First-principles data

With r2SCAN ΔSCF on r2SCAN+rVV10 geometries, we obtain for a surface O atom (bonded to Si, and to Sn of the adsorbate; 0.3 Å below the adsorbate-free surface's top heavy atom) beside the adsorbed product of the step O-SnCl* + Sb(SiMe3)3 → O-Sn(Sb(SiMe3)2)* + SiMe3Cl (earlier: SnCl2 binds at O-H and loses Cl as HCl) on α-cristobalite SiO2(101) slab with single (Q3) silanols at a coverage of 4.9 nm⁻² (surface concentration Γ = 0.61 nm⁻²) (remark: its lab check passed, but had no case like this; the product may have lower forms; less sure, as electrons probably drifted into a level that the hole pulls down) a core-level O 1s binding energy (from the vacuum level of the adsorbate-free surface, calibrated to one measured line) of 535.92 eV, a core-level O 1s binding-energy shift (relative to the substrate's own line) of -2.05 eV and a final-state (screening) part of the O 1s shift (relative to the substrate's own line) of -0.94 eV. Calculations on a surface O atom (bonded to 2 Hf, and to B of the adsorbate; 0.2 Å below the adsorbate-free surface's top heavy atom) beside intact adsorbed BCl3 on aminated monoclinic HfO2(001), with 3.8 bridging NH2 and 3.8 bridging OH per nm² (coverage 0.95 per nm²) with r2SCAN ΔSCF on r2SCAN+rVV10 geometries (remark: its lab check passed, but had no case like this; the surface is metastable, as it has a lower form) yield a core-level O 1s binding energy (from the vacuum level of the adsorbate-free surface, calibrated to one measured line) of 535.74 eV, a core-level O 1s binding-energy shift (relative to the substrate's own line) of 1.03 eV, an initial-state part of the O 1s shift (relative to the substrate's own line) of 0.45 eV and a final-state (screening) part of the O 1s shift (relative to the substrate's own line) of 0.58 eV.